First-principles data

CoInBa₃O₆ (R3̄c) by DFT (r2SCAN) → magnetization M 0.00 μ_B/atom